Computed values

According to DFT-PBE, a sheet of BiSbSe3 has an average nearest-neighbor distance of 2.883 Å, a thickness between the outermost atoms of 6.976 Å, a cell parameter a of 4.122 Å and an avg. 1NN shell distance (Se site) of 2.954 Å. According to DFT-r2SCAN, gamma-TiH [P4_2/mmc, #131] has a density of states N(E) averaged over approximately EF ± 0.2 eV of 0.449 states/eV per atom.